Relaxed structures from a DFT study of these cases:
- Zn in place of one Ni atom 1.4 Å below the Al-terminated NiAl(100) surface
- Zn in place of one Ni atom 4.3 Å below the Al-terminated NiAl(100) surface

They can include metastable forms, forms that only their symmetry keeps from distorting, and reference structures, such as a clean host or a free molecule. Many lattices were held, and may come from another functional. Learned potentials proposed many of the starting structures, and made any amorphous part.

A slab (40 Al, 31 Ni and 1 Zn atoms), relaxed in rev-vdW-DF2 with the first 24 atoms held:
72
Lattice="8.1419 0 0 0 8.1419 0 0 0 25" pbc="T T F"
Al 2.035 0 5.5
Al 6.106 0 5.5
Al 0 2.035 5.5
Al 4.071 2.035 5.5
Al 2.035 4.071 5.5
Al 6.106 4.071 5.5
Al 0 6.106 5.5
Al 4.071 6.106 5.5
Ni 0 0 6.939
Ni 4.071 0 6.939
Ni 2.035 2.035 6.939
Ni 6.106 2.035 6.939
Ni 0 4.071 6.939
Ni 4.071 4.071 6.939
Ni 2.035 6.106 6.939
Ni 6.106 6.106 6.939
Al 2.035 0 8.379
Al 6.106 0 8.379
Al 0 2.035 8.379
Al 4.071 2.035 8.379
Al 2.035 4.071 8.379
Al 6.106 4.071 8.379
Al 0 6.106 8.379
Al 4.071 6.106 8.379
Ni 0 0 9.832
Ni 4.071 0 9.832
Ni 2.037 2.034 9.836
Ni 6.111 2.04 9.834
Ni 0 4.071 9.834
Ni 4.071 4.071 9.832
Ni 2.031 6.102 9.834
Ni 6.105 6.108 9.836
Al 6.101 0.006 11.254
Al 0.005 2.045 11.252
Al 4.077 2.03 11.253
Al 2.025 4.066 11.252
Al 6.117 4.076 11.252
Al 4.065 6.112 11.253
Al 8.137 6.096 11.252
Al 2.041 8.136 11.253
Ni 0 0 12.634
Ni 4.071 4.071 12.634
Ni 4.071 0 12.679
Ni 2.047 2.024 12.683
Ni 6.117 2.046 12.684
Ni 0 4.071 12.737
Ni 2.025 6.096 12.684
Ni 6.095 6.117 12.683
Al 6.099 0.018 14.136
Al 0.016 1.952 14.099
Al 4.089 2.029 14.136
Al 2.119 4.055 14.099
Al 6.023 4.087 14.099
Al 4.052 6.113 14.136
Al 8.126 6.19 14.099
Al 2.043 8.123 14.136
Ni 4.072 0.001 15.618
Ni 2.048 2.024 15.61
Ni 6.173 2.101 15.636
Zn 0 4.071 15.554
Ni 1.969 6.04 15.637
Ni 6.094 6.118 15.61
Ni 0 0 15.659
Ni 4.071 4.071 15.659
Al 6.092 0.029 16.98
Al 4.1 2.021 16.979
Al 4.042 6.122 16.979
Al 2.051 8.115 16.978
Al 0.04 2.001 17.105
Al 2.07 4.031 17.106
Al 6.072 4.11 17.104
Al 8.102 6.141 17.105

A slab (40 Al, 31 Ni and 1 Zn atoms), relaxed in rev-vdW-DF2 with the first 24 atoms held:
72
Lattice="8.1419 0 0 0 8.1419 0 0 0 25" pbc="T T F"
Al 2.035 0 5.5
Al 6.106 0 5.5
Al 0 2.035 5.5
Al 4.071 2.035 5.5
Al 2.035 4.071 5.5
Al 6.106 4.071 5.5
Al 0 6.106 5.5
Al 4.071 6.106 5.5
Ni 0 0 6.939
Ni 4.071 0 6.939
Ni 2.035 2.035 6.939
Ni 6.106 2.035 6.939
Ni 0 4.071 6.939
Ni 4.071 4.071 6.939
Ni 2.035 6.106 6.939
Ni 6.106 6.106 6.939
Al 2.035 0 8.379
Al 6.106 0 8.379
Al 0 2.035 8.379
Al 4.071 2.035 8.379
Al 2.035 4.071 8.379
Al 6.106 4.071 8.379
Al 0 6.106 8.379
Al 4.071 6.106 8.379
Ni 4.071 0 9.811
Ni 2.035 2.035 9.841
Ni 6.107 2.035 9.841
Ni 0 4.071 9.811
Ni 4.071 4.071 9.843
Ni 2.035 6.107 9.841
Ni 6.107 6.107 9.841
Ni 0 0 9.862
Al 2.087 0 11.229
Al 6.055 0 11.229
Al 0 2.087 11.229
Al 0 6.054 11.229
Al 4.071 2.043 11.27
Al 2.043 4.071 11.27
Al 6.099 4.071 11.27
Al 4.071 6.098 11.27
Zn 0 -0.001 12.749
Ni 4.071 0 12.678
Ni 2.025 2.024 12.702
Ni 6.117 2.024 12.702
Ni 0 4.07 12.678
Ni 4.071 4.071 12.699
Ni 2.025 6.117 12.702
Ni 6.117 6.117 12.702
Al 2.133 0 14.202
Al 6.009 0 14.202
Al 4.071 2.033 14.154
Al 0 2.132 14.202
Al 2.034 4.07 14.154
Al 6.108 4.07 14.154
Al 0 6.008 14.202
Al 4.071 6.107 14.154
Ni 0.001 8.141 15.511
Ni 4.071 4.07 15.596
Ni 2.034 2.033 15.652
Ni 6.108 2.033 15.652
Ni 2.034 6.107 15.651
Ni 6.109 6.108 15.652
Ni 4.071 0 15.783
Ni 0 4.07 15.783
Al 6.157 -0.001 17.027
Al 0 1.984 17.028
Al 4.071 2.067 17.019
Al 2.068 4.07 17.019
Al 6.075 4.07 17.02
Al 4.071 6.074 17.019
Al 0.001 6.155 17.027
Al 1.986 8.141 17.028
